{"compound": "L-SbOF", "system": "nitrogen replacing oxygen", "method": "DD-RSH-CAM", "charge-state transition level (3+/1+) referenced to the VBM [eV]": 0.91, "charge-state transition level (3+/1+) under the CBM [eV]": 4.31, "charge-state transition level (1+/0) referenced to the VBM [eV]": 1.27, "charge-state transition level (1+/0) under the CBM [eV]": 3.95, "charge-state transition level (0/1−) referenced to the VBM [eV]": 1.58, "charge-state transition level (0/1−) under the CBM [eV]": 3.65}
{"compound": "monoclinic CaH2P2O7", "space_group": "C2/c", "system": "carbon replacing oxygen, 4e site (0, 0.53, 0.25)", "method": "r2SCAN with HSE06 band edges", "remark": "further charges may be stable", "number of unpaired electrons in the +4 charge state": 0.00, "number of unpaired electrons in the +2 charge state": 0.00, "number of unpaired electrons in the 0 charge state": 0.00, "number of unpaired electrons in the -1 charge state": 1, "number of unpaired electrons in the -2 charge state": 0.00}
{"compound": "monoclinic La(CN2)Cl", "space_group": "P21/m", "system": "zirconium replacing lanthanum", "method": "r2SCAN with HSE06 band edges", "charge-state transition level (1+/0) referenced to the VBM [eV]": 3.27, "charge-state transition level (1+/0) under the CBM [eV]": 1.40, "charge-state transition level (0/1−) referenced to the VBM [eV]": 3.49, "charge-state transition level (0/1−) under the CBM [eV]": 1.17, "charge-state transition level (1−/3−) referenced to the VBM [eV]": 3.88, "charge-state transition level (1−/3−) under the CBM [eV]": 0.78}
{"compound": "(1 1 1)-oriented orthorhombic YIr2B2 surface", "space_group": "Fddd", "system": "Y-terminated, with B beneath", "method": "r2SCAN", "isotropic part of the surface stress tensor (positive for tension) [N/m]": 0.8}
{"compound": "AlB2-type TiB2", "space_group": "P6/mmm", "system": "dilute oxygen replacing boron", "method": "r2SCAN", "remark": "with a chemical potential of -1.55 eV for the replaced atom", "solution energy relative to the elemental solute [eV]": 1.99}
{"compound": "(1 0 1)-oriented tetragonal La2MoO6 surface", "space_group": "I-42m", "system": "La-terminated, with O beneath", "method": "r2SCAN", "displacement of surface lanthanum atoms away from the middle of the slab [Å]": -0.46}
{"compound": "(1 0 0)-oriented tetragonal NiPdGe surface", "space_group": "P4/nmm", "system": "terminated by half a layer of NiPdGe, with NiPdGe beneath", "method": "r2SCAN", "surface energy σ [J/m²]": 1.7}
{"compound": "wurtzite MgSe", "space_group": "P63mc", "system": "interstitial selenium", "method": "r2SCAN+rVV10 with HSE06 band edges", "number of unpaired electrons in the +2 charge state": 0.00, "number of unpaired electrons in the +1 charge state": 1, "number of unpaired electrons in the 0 charge state": 0.00, "number of unpaired electrons in the -2 charge state": 0.00}
{"compound": "zinc-blende ZnSe", "system": "boron diffusing interstitially, q = +1", "method": "r2SCAN", "remark": "this method missed its lab check", "activation energy for 3D migration [eV]": 0.58}
{"compound": "monoclinic Ca4Al2Si2O11", "space_group": "C2", "system": "boron replacing silicon", "method": "r2SCAN with HSE06 band edges", "number of unpaired electrons in the +1 charge state": 0.00, "number of unpaired electrons in the 0 charge state": 1, "number of unpaired electrons in the -1 charge state": 0.00}
{"compound": "(11-20)-oriented rhombohedral In3CrF6 surface", "space_group": "R-3", "system": "In-terminated, with In, 4 F, In and F beneath, from the bulk band edges", "method": "r2SCAN+U", "electron affinity (EA) [eV]": 3.0}
{"compound": "monoclinic RbGaCr2O8", "space_group": "C2/m", "system": "silicon replacing gallium, chemical potentials set by the host's decomposition products", "method": "r2SCAN with HSE06 band edges", "remark": "further charges may be stable", "E_f(q = +1, EF = E_VBM) [eV]": -1.11, "E_f(q = 0, EF = E_VBM) [eV]": 1.41}